DFT results

Task: estimate the RPBE//rev-vdW-DF2 result for the reaction AlH2(Cp)* → AlH(Cp)* + H* on Al-terminated RuAl(100) (remark: this method puts whole depositions too far uphill).
Answer: reaction energy (each species adsorbed separately) 0.66 eV

Task: estimate the RPBE on rescaled PBEsol geometries result for a freestanding 1.2 nm (111) film of Co [#225] (d = 6 ML, current parallel to [10-1], T = 300 K) (remark: not checked against measurements).
Answer: ballistic conductance per width 17.8 G₀/nm, ballistic conductance per cross-sectional area 1.12 ×10¹⁵ S/m², ratio to the bulk's ballistic conductance per area 0.704, ratio to the bulk's conductivity (at the same constant relaxation time) 0.826 and share of the ballistic conductance in the majority spin channel 46 %

Q: What does transition-state theory on optB88-vdW//r2SCAN+rVV10 give for the reaction RuCp2 → C10H9Ru* + H* (by C-H scission; RuCp2 = bis(cyclopentadienyl)ruthenium) at a full inhibitor layer of pyridine (bound by pyridine → C5H4N* + ½ H2; 4.7 per nm²), less one molecule per cell, on Cu(111) (clean surface) (1.48 nm² periodic slab, gas held at 10 Pa) (remark: not checked against measurements; with estimated vibrations)?
A: The Arrhenius activation energy of the reaction from the adsorbed state (250 °C) is 1.93 eV, the log10 of the rate constant of the reaction from the adsorbed state in s⁻¹ (250 °C) is -5.9, the log10 of the reverse rate constant in s⁻¹ (250 °C) is 6.0 and the log10 of the reaction probability per collision (250 °C) is -15.5.

Task: estimate the optB88-vdW//rev-vdW-DF2 result for CHNC(CH3)NC adsorbed on CoSi(100) exposing both Co and Si atoms (remark: the same calculation in rev-vdW-DF2 missed its lab check).
Answer: formation energy (against CH4(g), NH3(g) and H2(g)) 5.52 eV

Q: What does ωB97M-V//ωB97X-D3(BJ) give for the gas-phase dissociation MoMeF⁻ → MoMe + F⁻ (remark: not checked against measurements; a ground state's spin is unsure)?
A: The dissociation energy at 0 K is 2.82 eV.

Q: What does transition-state theory with Eckart tunneling on r2SCAN-D4//ωB97X-D3(BJ) give for the oxidative addition reaction Ru(dmbd)(CO)2 + H2O → RuH(dmbd)(OH)(CO)2 in the gas phase (dmbd: 2,3-dimethylbutadiene) (remark: the same calculation in ωB97M-V missed its lab check on rates; part of the path wasn't followed, so the barrier may be higher; may be far slower at low pressure)?
A: The log10 of the rate constant in cm³ molecule⁻¹ s⁻¹ (100 °C, high-pressure limit) is -25.4, the log10 of the rate constant in cm³ molecule⁻¹ s⁻¹ (200 °C, high-pressure limit) is -23.0, the log10 of the rate constant in cm³ molecule⁻¹ s⁻¹ (300 °C, high-pressure limit) is -21.3 and the log10 of the rate constant in cm³ molecule⁻¹ s⁻¹ (400 °C, high-pressure limit) is -20.1.

Task: estimate the HSE06 on r2SCAN geometries result for a Ga atom (bonded to 4 O; 3.56 Å from the defect) at an O vacancy (charge +2; the missing O was bonded to 1 In, 1 Ga and 1 Zn; nearest metals Ga at 1.9 Å, In at 2.1 Å, Zn at 2.3 Å, Zn at 3.2 Å and Zn at 3.3 Å) in amorphous In-Ga-Zn oxide (In:Ga:Zn = 1:1:4) (remark: such values missed their lab check; a learned potential made the glass; includes a lasting rearrangement of the glass; the sign means little, as η is near 1).
Answer: quadrupole coupling C_Q of ⁷¹Ga 17.4 MHz

Task: estimate the DD-PBE0 on HSE06 geometries result for Ga on Zn's site next to interstitial O in InGaZnO4 [P2/m] (Ga and Zn ordered in rows, charge 0, spin 1/2, about C1 symmetry, nucleus: Ga with 5 O at 1.88 to 1.92 Å, part of the defect, 1.88 Å from the atom with the most spin) (remark: this charge is never the stable one).
Answer: quadrupole coupling eQVzz/h of ⁶⁹Ga 24.4 MHz and net spin on the atom (in its Voronoi cell) -0.009 electrons

Q: What does PBE0-D3(BJ)//ωB97X-D3(BJ) give for the gas-phase dissociation BH2(SiH3) → BH2 + SiH3 (remark: not checked against measurements)?
A: The bond dissociation energy at 0 K is 3.56 eV.

Q: What does r2SCAN+rVV10 give for a full inhibitor layer of butylphosphonic acid (bound by BuPO3H2 + OH* → PC4H10O3* + H2O) on a-TiO2 with an OH site density of 4.1 sites/nm² (1.46 nm² periodic slab, molecular surface concentration 3.4 nm⁻²) (remark: this method missed its lab check on layers' densities and losses; one patch of a glass that a learned potential made)?
A: The mean reaction energy per molecule is -1.29 eV and the reaction energy of putting back the most weakly held molecule is -1.02 eV.

Task: estimate the rev-vdW-DF2//r2SCAN+rVV10 result for the reaction O-H* + Ru(acac)3 → O-Ru(acac)2* + Hacac (Ru(acac)3 = tris(acetylacetonato)ruthenium) at a full inhibitor layer of (dimethylamino)trimethylsilane (bound by SiMe3(NMe2) + H* → SiC3H9* + C2H7N; 2.8 per nm²), less one molecule per cell, on a-SiO2 with an OH site density of 4.1 sites/nm² (A = 1.45 nm² per cell) (remark: not checked against measurements; one patch of a glass that a learned potential made; the slab has a lower form; the top may be a constrained point on the way into the layer).
Answer: transition-state energy (relative to the separated reactants) 1.23 eV

Task: estimate the ωB97M-V//ωB97X-D3(BJ) result for the gas-phase reaction HfCpCl3 + Si(OH)2(OSiH3)2 → Hf(OSi(OH)(OSiH3)2)Cl3 + CpH (second reactant: a molecular model of a geminal silanol; surface modeled: silica) (remark: another of the model's groups binds in the highest saddle, which may lie too low).
Answer: Eckart tunneling factor at the highest transition state (100 °C) 3.4, Eckart tunneling factor at the highest transition state (200 °C) 2.1, Eckart tunneling factor at the highest transition state (300 °C) 1.7 and Eckart tunneling factor at the highest transition state (400 °C) 1.4

Task: estimate the HSE06 hybrid DFT result for a Si dangling bond (backed by two Si and one Ge, a model of the Pb1 centre) near the interface of SiO2 on Si0.75Ge0.25(001) coherently strained to Si (1.0 Å deep in Si0.75Ge0.25, measured from interface 1) (remark: one site in one model; one charge is only metastable; this method failed its lab check on Si and SiC).
Answer: vertical level above valence band of Si0.75Ge0.25 (charge +1 to 0) 0.24 eV, relaxation energy after the vertical transition (charge +1 to 0) 0.36 eV and mass-weighted displacement ΔQ between the charge states (+1/0) 3.2 amu^½ Å

Q: What does HISS give for H_i defect in amorphous In-Ga-Zn oxide, cation ratio In:Ga:Zn = 2:1:3 (mean value over the sites) (remark: a learned potential made the glass; leaves out levels buried in the valence band, so may be too shallow)?
A: The filled Kohn-Sham level of H relative to the conduction band minimum (charge -1) is -2.56 eV.

Q: What does scalar-relativistic r2SCAN give for an isolated pair of neutral Ne and Pt atoms (lowest electronic state found, spin-unrestricted)?
A: The net number of unpaired spins (0.6 Å apart) is 0.00, the net number of unpaired spins (0.9 Å apart) is 0.00, the net number of unpaired spins (1 Å apart) is 0.00, the net number of unpaired spins (1.1 Å apart) is 0.00, the net number of unpaired spins (1.2 Å apart) is 0.00 and the net number of unpaired spins (1.3 Å apart) is 0.00.

Task: estimate the harmonic transition-state theory on r2SCAN+rVV10//rev-vdW-DF2 result for the reaction Ta(HN(CH3)2)(N(CH3)2)(NH2)* → Ta(N(CH3)2)(NH2)* + HN(CH3)2* on N-terminated ε-TaN(10-11) (remark: the same calculation in rev-vdW-DF2 missed its lab check on barriers).
Answer: log10 of the forward rate constant in s⁻¹ (200 °C) 6.2, log10 of the forward rate constant in s⁻¹ (300 °C) 7.6, log10 of the forward rate constant in s⁻¹ (400 °C) 8.7 and log10 of the backward rate constant in s⁻¹ (300 °C, per site at unit coverages) 1.5